Calculations on an Al atom (bonded to 3 C, and to N of the surface) of intact adsorbed AlEt3 on (3NH2 + NH3)/AlN(0001) with one adsorbate on each top-layer Al (coverage 1.00 per nm²) with HSE06 ΔSCF on r2SCAN+rVV10 geometries (remark: its lab check passed, but had no case like this; the slab has an unscreened polarization field; the slab's own field lowers the top's lines by roughly 0.55 eV against the substrate's) yield a binding energy offset of the aluminum 2p3/2 photoemission peak from the substrate's own peak of -1.29 eV.